Computed values

A (0001) film of Nb4W3 (about 13 Å thick ({111} on the underlying cubic axes), with Mo for the outermost W) was studied in mBEEF (remark: doubtful), where its DOS within ~0.2 eV of EF equals 0.767 states/eV per atom.

Within HSE06, the (010) surface of BaPtBi3 (Pmn21) (19.6 Å film) is found to have a DOS within ~0.2 eV of EF of 0.364 states/eV per atom.

The (10-10) surface of Zr2V3Ru (P63/mmc) (13.6 Å film) was studied in r2SCAN, where its DOS within ~0.2 eV of EF equals 0.979 states/eV per atom.

Within vdW-DF2, tetragonal SrInN (#129) is found to have a DOS within ~0.2 eV of EF of 0.168 states/eV per atom.

CoTeI (Pmmn) was studied in GAM, where its DOS within ~0.2 eV of EF equals 0.567 states/eV per atom.

Within vdW-DF-cx, the (110) surface of Y5PtTe4 (I4/mmm) (8.9 Å film) is found to have a DOS within ~0.2 eV of EF of 0.714 states/eV per atom.

The (100) surface of MgIrGe (P4/nmm) (10.2 Å film) was studied in PBEsol, where its DOS within ~0.2 eV of EF equals 0.496 states/eV per atom.

Within HSE12s, an orthorhombic MgY3Ir3Zn2(010) slab (#38) (6.1 Å film) is found to have a DOS within ~0.2 eV of EF of 0.472 states/eV per atom.

Within HISS, a sheet of NbSn2S6 (C2/m) (1 layer) is found to have a DOS within ~0.2 eV of EF of 0.162 states/eV per atom.

A slab model of the (110) surface of Pd3Te (about 14 Å thick, with Pt for the outermost Pd) was studied in r2SCAN (remark: doubtful: the cells may differ in a second way, such as a distortion that only some of them made, so their differences needn't come from the stated change), where its DOS within ~0.2 eV of EF equals 0.563 states/eV per atom.

orthorhombic Ti2NbAl3 (#65) was studied in PBEsol, where its DOS within ~0.2 eV of EF equals 0.695 states/eV per atom, its G_VRH equals 69.67 GPa, its VRH Young's modulus equals 177.8 GPa, its Voigt-Reuss-Hill Poisson ratio ν_VRH equals 0.276, its longitudinal acoustic velocity (polycrystalline average) equals 6.931 km/s and its isotropic aggregate VS equals 3.856 km/s.

a rhombohedral ordered Ga0.4Al0.6(10-11) slab (#166) (5.0 Å film) was studied in vdW-DF-C09 (remark: doubtful), where its DOS within ~0.2 eV of EF equals 0.358 states/eV per atom.

a hexagonal Sc2ZrO(10-10) slab (#194) (8.2 Å film) was studied in r²SCAN+D3(BJ), where its DOS within ~0.2 eV of EF equals 1.099 states/eV per atom.

The (11-20) surface of Ti2CoNi2Si4 (P3m1) (3.8 Å film) was studied in PBEsol, where its DOS within ~0.2 eV of EF equals 0.778 states/eV per atom.

a tetragonal Mo2IrCo(110) slab (#123) (5.7 Å film) was studied in PBEsol, where its DOS within ~0.2 eV of EF equals 1.213 states/eV per atom.

a monoclinic ScMo5(100) slab (#12) (4.8 Å film) was studied in r2SCAN, where its DOS within ~0.2 eV of EF equals 0.964 states/eV per atom.